r2SCAN shifted to the HSE06 gap gives Y<sub>2</sub>ZnPdO<sub>6</sub> [P2<sub>1</sub>/c] a n (λ = 589 nm, E at 49° to c) of 2.50, a RI at 589 nm (vibration direction 14° from a) of 2.53 and a real part of the refractive index for E ∥ b at 589 nm of 2.58.

r2SCAN shifted to the HSE06 gap gives RbEuCr<sub>2</sub>O<sub>8</sub> [C2/m] an index of refraction at 589 nm approximately perpendicular to the bc-plane of 1.85, a real part of the refractive index for E ∥ b at 589 nm of 1.86 and a n (λ = 589 nm, E at 5° to c) of 1.87.

r2SCAN+rVV10 shifted to the HSE06 gap gives LaPSe [Pnma] an a-axis refractive index at 589 nm of 3.42, a real part of the refractive index for E ∥ b at 589 nm of 3.67 and a n (E ∥ c, λ = 589 nm) of 3.41.

r2SCAN shifted to the HSE06 gap gives Cs2SbF8 [C2/m] a real part of the refractive index for E ∥ b at 589 nm of 1.36, a RI at 589 nm (vibration direction 20° from a) of 1.37 and a n (λ = 589 nm, E at 42° to c) of 1.49.

r2SCAN shifted to the HSE06 gap predicts that ZnTiNb<sub>2</sub>O<sub>8</sub> [P2] has a real part of the refractive index for E ∥ b at 589 nm of 2.26, a n (λ = 589 nm, E at 36° to c) of 2.38 and a RI at 589 nm (vibration direction 37° from a) of 2.48.

r2SCAN+rVV10 shifted to the HSE06 gap predicts that PdSnSe<sub>4</sub> [C2/m] has a RI at 589 nm (vibration direction 5° from a) of 3.56, a real part of the refractive index for E ∥ b at 589 nm of 4.32 and a 589 nm index of refraction with vibration direction nearly normal to (001) of 4.31.

r2SCAN+rVV10 shifted to the HSE06 gap gives C<sub>4</sub>H<sub>4</sub>O<sub>5</sub>N [P-1] a n (λ = 589 nm, E at 50° to c) of 1.56, a RI at 589 nm (vibration direction 37° from a) of 1.77 and a n (λ = 589 nm, E at 41° to c) of 1.88.

r2SCAN shifted to the HSE06 gap predicts that Cs(H2SeO3)(HSeO3) [P1] has a n (λ = 589 nm, E at 14° to c) of 1.70, a RI at 589 nm (vibration direction 33° from a) of 1.76 and a refractive index at 589 nm in a direction 18° from the b axis of 1.77.

r2SCAN+U shifted to the HSE06 gap gives Na<sub>3</sub>CoF<sub>6</sub> [P2<sub>1</sub>/c] an a-axis refractive index at 589 nm of 1.46, a real part of the refractive index for E ∥ b at 589 nm of 1.47 and an index of refraction at 589 nm for light polarized perpendicular to the ab-plane of 1.47.

r2SCAN shifted to the HSE06 gap gives BaSr(SeO<sub>3</sub>)<sub>2</sub> [R-3] a real part of the refractive index at 589 nm with the electric field perpendicular to c of 1.85 and a n (E ∥ c, λ = 589 nm) of 1.70.

r2SCAN+U shifted to the HSE06 gap gives KBaUCl6 [P-31c] a real part of the refractive index at 589 nm with the electric field perpendicular to c of 1.69 and a n (E ∥ c, λ = 589 nm) of 1.65.

r2SCAN+rVV10 shifted to the HSE06 gap gives Cs<sub>2</sub>SnAs<sub>2</sub>S<sub>6</sub> [P-3m1] a real part of the refractive index at 589 nm with the electric field perpendicular to c of 2.96 and a n (E ∥ c, λ = 589 nm) of 2.27.

r2SCAN+rVV10 shifted to the HSE06 gap predicts that Ag<sub>2</sub>In<sub>2</sub>Se<sub>3</sub>S [C2] has a RI at 589 nm (vibration direction 7° from a) of 2.77, a 589 nm index of refraction with vibration direction nearly normal to (001) of 2.91 and a real part of the refractive index for E ∥ b at 589 nm of 2.93.

r2SCAN shifted to the HSE06 gap predicts that CsMg<sub>2</sub>P<sub>3</sub>O<sub>10</sub> [Pbcn] has an a-axis refractive index at 589 nm of 1.55, a real part of the refractive index for E ∥ b at 589 nm of 1.55 and a n (E ∥ c, λ = 589 nm) of 1.54.

r2SCAN+rVV10 shifted to the HSE06 gap predicts that K2NaGaBr4 [P2/m] has an index of refraction at 589 nm approximately perpendicular to the bc-plane of 1.85, a real part of the refractive index for E ∥ b at 589 nm of 1.86 and a n (λ = 589 nm, E at 7° to c) of 1.87.

r2SCAN shifted to the HSE06 gap with spin–orbit coupling predicts that Rb<sub>2</sub>PbCl<sub>4</sub> [Pbam] has an a-axis refractive index at 589 nm of 1.79, a real part of the refractive index for E ∥ b at 589 nm of 1.81 and a n (E ∥ c, λ = 589 nm) of 1.83.

r2SCAN shifted to the HSE06 gap gives ordered Ga<sub>0.25</sub>Al<sub>0.75</sub>N [Pm] a real part of the refractive index for E ∥ b at 589 nm of 2.07, a n (E ∥ c, λ = 589 nm) of 2.08 and an a-axis refractive index at 589 nm of 2.11.

r2SCAN shifted to the HSE06 gap with spin–orbit coupling predicts that Tl<sub>3</sub>OAt [P6<sub>3</sub>/mmc] has a real part of the refractive index at 589 nm with the electric field perpendicular to c of 4.28 and a n (E ∥ c, λ = 589 nm) of 3.53.

r2SCAN shifted to the HSE06 gap gives Sr<sub>4</sub>ZrTi<sub>3</sub>O<sub>12</sub> [P4/mmm] a real part of the refractive index at 589 nm with the electric field perpendicular to c of 2.22 and a n (E ∥ c, λ = 589 nm) of 2.23.

r2SCAN+rVV10 shifted to the HSE06 gap predicts that CaGa2Te4 [I-4] has a real part of the refractive index at 589 nm with the electric field perpendicular to c of 3.19 and a n (E ∥ c, λ = 589 nm) of 2.90.

r2SCAN shifted to the HSE06 gap with spin–orbit coupling predicts that CaBiSe<sub>2</sub>F [P4/nmm] has a real part of the refractive index at 589 nm with the electric field perpendicular to c of 2.41 and a n (E ∥ c, λ = 589 nm) of 3.17.

r2SCAN+U+rVV10 shifted to the HSE06 gap gives TiBr<sub>2</sub> [P-3m1] a real part of the refractive index at 589 nm with the electric field perpendicular to c of 2.11 and a n (E ∥ c, λ = 589 nm) of 1.96.

r2SCAN+rVV10 shifted to the HSE06 gap predicts that C<sub>3</sub>H<sub>4</sub>ON<sub>2</sub>S [P-1] has a RI at 589 nm (vibration direction 37° from a) of 1.62, a refractive index at 589 nm in a direction 47° from the b axis of 1.87 and a refractive index at 589 nm in a direction 43° from the b axis of 2.23.

r2SCAN+rVV10 shifted to the HSE06 gap gives Na<sub>2</sub>LiGaI<sub>4</sub> [P2/m] a RI at 589 nm (vibration direction 4° from a) of 2.18, a real part of the refractive index for E ∥ b at 589 nm of 2.19 and a 589 nm index of refraction with vibration direction nearly normal to (001) of 2.22.